DFT results

Within PET-OMat-S (machine-learned potential), the (010) CoNi2Al3 surface (#65) (12.3 Å film) is found to have a surface energy σ of 1.55 J/m2.
the (010) M'-YTaO4 surface (5.4 Å film) was studied in PBE (remark: doubtful: it includes the strain energy of another functional's geometry), where its surface energy σ equals 0.58 J/m2.